Calculated properties

r2SCAN+D3(BJ) run on ordered In0.75Al0.25N (Pmm2, #25), V_Al^0 center, 32-atom cell, chemical potentials of the pure elements finished: formation energy E_f = 9.30 eV
DFT-PBEsol run on MgSnN2(1 0 0) slab (Pna2_1, #33), 8.9 Å thick film finished: ionization energy = 4.81 eV